Calculated properties

PBEsol run on Mn3N (manganese nitride) (No. 182) (remark: not the ground state) finished: softest optical mode frequency at q = 0 (negative if unstable) = 153.0 1/cm
SevenNet-l3i5+D3(BJ) (machine-learned potential) run on Zn3Se2Te (Imm2) finished: softest optical mode frequency at q = 0 (negative if unstable) = 48.63 1/cm
PBEsol run on Co4HfNbSi4 (cobalt hafnium niobium silicide) (No. 65), +0.8% uniaxial strain along [100] finished: softest optical mode frequency at q = 0 (negative if unstable) = 115.1 1/cm
r2SCAN run on Cd3Zn2Te5 (cadmium zinc telluride) (No. 160), +1.5% uniaxial strain along [11-20] finished: softest optical mode frequency at q = 0 (negative if unstable) = 22.34 1/cm
HSEsol run on NbVW2 intermetallic (No. 216) finished: softest optical mode frequency at q = 0 (negative if unstable) = 186.8 1/cm
r2SCAN run on L10 TaIr, +1.5% uniaxial strain along [100], other dimensions held finished: softest optical mode frequency at q = 0 (negative if unstable) = 118.4 1/cm
r2SCAN run on WPt5 intermetallic (No. 189), at 4.5 GPa finished: softest optical mode frequency at q = 0 (negative if unstable) = 77.27 1/cm
r2SCAN run on Mg5SSe4 (No. 139), +1.5% biaxial strain in the (001) plane, other dimensions held finished: softest optical mode frequency at q = 0 (negative if unstable) = 69.52 1/cm, orientationally averaged electronic relative permittivity εr,∞ = 5.580, polarization-averaged long-wavelength refractive index = 2.362, ne − no = -0.012
HSE06 run on RuAl2 intermetallic (No. 70), +0.75% uniaxial strain along [010] finished: softest optical mode frequency at q = 0 (negative if unstable) = 135.0 1/cm
r2SCAN run on HgZn4Te5 (mercury zinc telluride) (No. 119), +1.2% shear strain between [100] and [001] finished: softest optical mode frequency at q = 0 (negative if unstable) = 23.96 1/cm
PET-OMAD-S (machine-learned potential) run on Pt2CuAl (Cmmm) finished: softest optical mode frequency at q = 0 (negative if unstable) = 16.46 1/cm
PBEsol run on MgZn2Ge3As6 (No. 5), on the lattice of Zn2CdGe3As6 finished: softest optical mode frequency at q = 0 (negative if unstable) = 63.50 1/cm
PET-MAD-S 1.6 (machine-learned potential) run on Be2CdZnSe4 (Amm2) finished: softest optical mode frequency at q = 0 (negative if unstable) = 51.53 1/cm
r2SCAN run on Sr5CaO6 (strontium calcium oxide) (No. 12) finished: softest optical mode frequency at q = 0 (negative if unstable) = 112.7 1/cm
r2SCAN run on AgCuHgSnTe4 (I-4), at 2 GPa finished: softest optical mode frequency at q = 0 (negative if unstable) = 23.08 1/cm
LDA run on B2 TiRu (Pm-3m), +6.75% shear strain between [001] and [110] finished: softest optical mode frequency at q = 0 (negative if unstable) = 214.7 1/cm
PET-OMat-S (machine-learned potential) run on PrAuSi (praseodymium gold silicide) (No. 186) (remark: doubtful) finished: softest optical mode frequency at q = 0 (negative if unstable) = 41.86 1/cm
r2SCAN run on K2Na2OSe (No. 99), +0.8% biaxial strain in the (100) plane finished: softest optical mode frequency at q = 0 (negative if unstable) = -40.65 1/cm, orientationally averaged electronic relative permittivity εr,∞ = 3.379, polarization-averaged long-wavelength refractive index = 1.838
PBEsol run on Na2HgO2 (sodium mercury oxide) (No. 139), -0.5% uniaxial strain along [100] finished: softest optical mode frequency at q = 0 (negative if unstable) = 102.3 1/cm, average lattice thermal conductivity at 300 K = 5.258 W m⁻¹ K⁻¹, 300 K lattice thermal conductivity (LTC) transverse to the c axis = 4.554 W m⁻¹ K⁻¹, c-axis lattice thermal conductivity at 300 K = 6.667 W m⁻¹ K⁻¹, lattice thermal conductivity (κxx + κyy + κzz)/3 at 300 K with one isotope per element = 5.291 W m⁻¹ K⁻¹
PBEsol run on Sc2AsTe (No. 166) finished: softest optical mode frequency at q = 0 (negative if unstable) = 128.1 1/cm
r2SCAN run on Mg6SeTe5 (R3) finished: softest optical mode frequency at q = 0 (negative if unstable) = 43.75 1/cm
PBEsol run on CaMgZn2Cd intermetallic (No. 119) finished: softest optical mode frequency at q = 0 (negative if unstable) = 94.23 1/cm
PBEsol run on TiS2 (titanium disulphide) (No. 205) finished: softest optical mode frequency at q = 0 (negative if unstable) = -122.7 1/cm
r2SCAN run on SrLaLiSSe2 (No. 63) finished: softest optical mode frequency at q = 0 (negative if unstable) = 51.00 1/cm